DFT results

HSE06 ΔSCF on r²SCAN+rVV10 geometries predicts that a surface O atom (bonded to H and 2 Al, and to Hf of the adsorbate; level with the adsorbate-free surface's top heavy atom) beside the adsorbed product of the step O-H* + O-Hf(OH)3* → (O)2Hf(OH)2* + H2O (earlier: HfCl4 binds at O-H and loses Cl as HCl, then H2O replaces the grafted group's Cl with OH, releasing HCl (three times)) on hydroxylated α-Al2O3(0001), with 15.3 bridging OH per nm² (coverage 0.73 per nm²) (remark: its lab check passed, but had no case like this; the product may have lower forms) has a core-level O 1s binding energy (from the vacuum level of the adsorbate-free surface, calibrated to one measured line) of 536.38 eV and a core-level O 1s binding-energy shift (relative to the substrate's own line) of 2.22 eV. r²SCAN ΔSCF on r²SCAN+rVV10 geometries predicts that a surface O atom (bonded to 2 Ti, and to Si of the adsorbate; 0.1 Å above the adsorbate-free surface's top heavy atom) beside reacted SiH2Cl2 (split into ClH2Si (on O and Ti) and Cl (on Ti)) on bare anatase-phase TiO2 (101) substrate (coverage = 0.86/nm2) (remark: its lab check passed, but had no case like this; other products may be lower) has a core-level O 1s binding energy (from the vacuum level of the adsorbate-free surface, calibrated to one measured line) of 536.67 eV, a core-level O 1s binding-energy shift (relative to the substrate's own line) of 1.09 eV, an initial-state part of the O 1s shift (relative to the substrate's own line) of 0.20 eV and a final-state (screening) part of the O 1s shift (relative to the substrate's own line) of 0.89 eV.